Formula  Symmetry  System  Functional  Remark  Result  observed
CaNiGeSi2  I4mm  -  HISS  -  lowest zone-centre optic mode frequency (negative when imaginary) 100.8 cm⁻¹  -
Ge3Se4O2  P1  +2.4% biaxial strain in the (010) plane, other dimensions held  DFT (PBEsol)  -  lowest zone-centre optic mode frequency (negative when imaginary) 42.74 cm⁻¹; relative permittivity ε<sub>r</sub> (electronic contribution, averaged over directions) 7.823; zero-frequency electronic refractive index (directional average) 2.797  -
cubic Ni<sub>2</sub>Al intermetallic  Fd-3m  in the Ni<sub>2</sub>In lattice  SevenNet-0 (machine-learned potential)  -  lowest zone-centre optic mode frequency (negative when imaginary) -73.95 cm⁻¹  -
tetragonal ordered In<sub>0.8</sub>Al<sub>0.2</sub>Sb  I-4m2  -  PET-OMat-S (machine-learned potential)  -  lowest zone-centre optic mode frequency (negative when imaginary) 32.68 cm⁻¹; orientation-averaged phonon thermal conductivity at room temperature 7.867 W/(m·K); lattice contribution to the thermal conductivity normal to the c axis at room temperature 8.731 W/(m·K); orientation-averaged phonon thermal conductivity at room temperature for isotopically pure material 7.898 W/(m·K)  -
Sm3CoSn  Pm-3m  -  PET-OMat-S (machine-learned potential)  -  lowest zone-centre optic mode frequency (negative when imaginary) 48.32 cm⁻¹  -
Mg3ZnSeTe3  Cm  -1.5% biaxial strain in the (100) plane  PET-OMAD-S (machine-learned potential)  -  lowest zone-centre optic mode frequency (negative when imaginary) 32.75 cm⁻¹  -
CsKPdGe2  P-6m2, #187  biaxially strained by +2% in the (10-10) plane  SOGGA  -  lowest zone-centre optic mode frequency (negative when imaginary) 25.22 cm⁻¹  -
monoclinic rubidium silver indium bromide Rb<sub>2</sub>AgInBr<sub>4</sub>  P2/m  -  DFT (PBEsol)  -  lowest zone-centre optic mode frequency (negative when imaginary) -30.29 cm⁻¹; relative permittivity ε<sub>r</sub> (electronic contribution, averaged over directions) 3.884; zero-frequency electronic refractive index (directional average) 1.971  -
orthorhombic scandium germanide ScGe  Cmcm  -  BEEF-vdW  -  lowest zone-centre optic mode frequency (negative when imaginary) 108.9 cm⁻¹  -
trigonal hafnium zirconium tin selenide HfZrSnSe<sub>6</sub>  P312  (0001) plane strained biaxially by -1%  rVV10  -  lowest zone-centre optic mode frequency (negative when imaginary) 33.41 cm⁻¹  -
tetragonal ordered Ga<sub>0.5</sub>Al<sub>0.5</sub>N  P4/nmm  under an applied pressure of 2 GPa  DFT (PBEsol)  -  lowest zone-centre optic mode frequency (negative when imaginary) 158.8 cm⁻¹; orientation-averaged phonon thermal conductivity at room temperature 20.03 W/(m·K); lattice contribution to the thermal conductivity normal to the c axis at room temperature 22.32 W/(m·K); c-axis lattice thermal conductivity at room temperature 15.45 W/(m·K); orientation-averaged phonon thermal conductivity at room temperature for isotopically pure material 20.14 W/(m·K)  -
trigonal hafnium tin oxide HfSn<sub>2</sub>O<sub>6</sub>  P-31m  +2.4% [0001] uniaxial strain  r2SCAN meta-GGA  -  lowest zone-centre optic mode frequency (negative when imaginary) 107.1 cm⁻¹; relative permittivity ε<sub>r</sub> (electronic contribution, averaged over directions) 4.204; zero-frequency electronic refractive index (directional average) 2.050; n<sub>e</sub> − n<sub>o</sub> -0.043  -
cubic Ti<sub>7</sub>In intermetallic  Fm-3m  -  DFT (PBEsol)  -  lowest zone-centre optic mode frequency (negative when imaginary) -65.29 cm⁻¹  -
monoclinic barium yttrium oxide Ba<sub>2</sub>Y<sub>2</sub>O<sub>5</sub>  C2/m  -3% [100] uniaxial strain  r2SCAN meta-GGA  -  lowest zone-centre optic mode frequency (negative when imaginary) 87.51 cm⁻¹; relative permittivity ε<sub>r</sub> (electronic contribution, averaged over directions) 3.936; zero-frequency electronic refractive index (directional average) 1.984  -
cubic Pd<sub>7</sub>Sn intermetallic  Fm-3m  -  HSEsol  -  lowest zone-centre optic mode frequency (negative when imaginary) 73.61 cm⁻¹  -
rhombohedral lithium zinc arsenide Li<sub>4</sub>ZnAs<sub>2</sub>  R-3m  -  PET-MAD-S 1.6 (machine-learned potential)  -  lowest zone-centre optic mode frequency (negative when imaginary) 36.62 cm⁻¹  -
monoclinic AlAsO<sub>4</sub>  P2/c  -  r2SCAN meta-GGA  -  lowest zone-centre optic mode frequency (negative when imaginary) 232.2 cm⁻¹; relative permittivity ε<sub>r</sub> (electronic contribution, averaged over directions) 3.709; zero-frequency electronic refractive index (directional average) 1.926  AlAsO4 (trigonal, P3121): refractive index 1.596 (at 589.6 nm)
orthorhombic TiIr intermetallic  Pnma  -  HSE06 hybrid DFT  -  lowest zone-centre optic mode frequency (negative when imaginary) 81.14 cm⁻¹  -
tetragonal HfPt intermetallic  P4/nmm  -  MACE-MPA-0 (machine-learned potential)  -  lowest zone-centre optic mode frequency (negative when imaginary) 64.42 cm⁻¹  -
tetragonal calcium indium oxide Ca<sub>3</sub>In<sub>2</sub>O<sub>6</sub>  I4/mmm  under an applied pressure of 6 GPa  r2SCAN meta-GGA  -  lowest zone-centre optic mode frequency (negative when imaginary) -158.0 cm⁻¹; relative permittivity ε<sub>r</sub> (electronic contribution, averaged over directions) 3.852; zero-frequency electronic refractive index (directional average) 1.962  -
rhombohedral ordered In<sub>0.2</sub>Ga<sub>0.6</sub>Al<sub>0.2</sub>As  R3m  -  HSE06 hybrid DFT  -  lowest zone-centre optic mode frequency (negative when imaginary) 40.71 cm⁻¹  -
Pb3CdS2Se2  R3m  -  r2SCAN meta-GGA  -  lowest zone-centre optic mode frequency (negative when imaginary) 36.49 cm⁻¹  -
tetragonal ordered AgIn<sub>0.5</sub>Ga<sub>0.5</sub>Te<sub>2</sub>  I-4  -  rev-vdW-DF2  doubtful: the pseudopotential, basis or grid may have caused an error  lowest zone-centre optic mode frequency (negative when imaginary) 17.36 cm⁻¹  -
trigonal CdZn<sub>5</sub>S<sub>4</sub>Se<sub>2</sub>  P3m1  under +4.5% shear between [0001] and [11-20]  DFT (PBEsol)  -  lowest zone-centre optic mode frequency (negative when imaginary) 30.69 cm⁻¹; relative permittivity ε<sub>r</sub> (electronic contribution, averaged over directions) 6.598; zero-frequency electronic refractive index (directional average) 2.569  -